Simulation summary

[GGA-PBEsol] MnTe (Cmc21, no. 36), under uniaxial strain of +1.5% in the [010] direction, other dimensions fixed: net magnetization = 0.00 μ_B/atom
[GGA-PBEsol] TaZrAlC3 (C2/m, no. 12): calculated VBM–CBM gap = 0.00 eV
[GGA-PBE] CuIr (P-6m2, no. 187), under uniaxial strain of -2.25% in the [1-100] direction, other dimensions fixed: N(E) within ~0.2 eV of EF = 1.143 states/eV per atom, mean carrier speed at the Fermi energy = 3.157 10⁵ m/s
[DFT-LDA] LiSbO2 (R-3m): average volume per atom = 12.0 Å^3/atom
[PET-MAD-S 1.6 (machine-learned potential)] ZrHfSi2O8 (I-4m2, no. 119), at a pressure of 5 GPa: average volume per atom = 10.6 Å^3/atom
[r²SCAN] Ga2PbSnP2As2 (Cm, no. 8): E_form = -0.05 eV/atom
[WC] YSc2InN4 (R-3m), +2% biaxial strain in the (10-10) plane: calculated VBM–CBM gap = 0.52 eV
[PBE+D3(BJ)] Mn4SeTe3 (P4mm) (remark: not the ground state): N(E) within ~0.2 eV of EF = 0.739 states/eV per atom, spin polarization P close to the Fermi level = 46.61 %, maximum local spin moment = 1.677 Bohr magnetons
[r²SCAN+rVV10] Sb2SeTe2 (R3m, no. 160) (remark: doubtful: it includes the strain energy of another functional's geometry): energy per atom referenced to the C2/m structure = -15.90 meV atom⁻¹
[GGA-PBE] AlGaSc2O6 (R3, no. 146): a-axis lattice constant = 5.171 Å, c = 13.68 Å, D_calc = 4.446 g/cc, average distance from each atom to its closest neighbor = 1.955 Å
[r²SCAN] V2SrBa2O7 (I4/mmm, no. 139): net magnetization = 0.00 μ_B/atom
[SCAN] Rh2La3 (R-3, no. 148): N(E) within ~0.4 eV of EF = 0.769 states/eV per atom